Computed values

With HSE06, we obtain for Cs₂MgH₄ (I4/mmm) (+2.4% biaxial strain in the (100) plane, other dimensions held) a calculated energy gap of 3.88 eV.
Calculations on CsSiS₃ (P1̄) (-1.5% uniaxial strain along [100]) with r2SCAN yield a calculated energy gap of 2.65 eV.
With MS2, we obtain for CaMgAl (Imma) a calculated energy gap of 0.00 eV.
Calculations on Li2Pb2S3 (C2/m) with LC-ωPBE yield a calculated energy gap of 5.57 eV.
Calculations on Cs₂LiYI₆ (Fm3̄m) with HSE06 yield a calculated energy gap of 4.05 eV.
With r2SCAN+D3(BJ), we obtain for Ca₂LaY (P4mm) a calculated energy gap of 0.00 eV.
With HSE06, we obtain for Y₂CuZnAs₂O₂ (P4̄m2) (+2.4% biaxial strain in the (110) plane) a calculated energy gap of 0.00 eV.
With DD-r2SCANH, we obtain for SrPbHf₂S₅O (Imm2) a calculated energy gap of 1.72 eV.
Calculations on InGaBAlP₄ (Pm) (-3.6% uniaxial strain along [001]) with PBEsol yield a calculated energy gap of 0.54 eV.
With HSE06, we obtain for C3Si7 (R3m) (remark: doubtful: this method may have relaxed the cell to another structure than the given one) a calculated energy gap of 0.00 eV.
Calculations on Nb2N (P42/mnm) with HSE06 yield a calculated energy gap of 0.00 eV. As measured, Nb2N (hexagonal, P63/mmc) has a band gap of 0 eV (a metal, no gap).
With M06-SX, we obtain for Hg₂Zn₂Se₃Te (Cm) (+2.4% biaxial strain in the (001) plane) a calculated energy gap of 0.77 eV.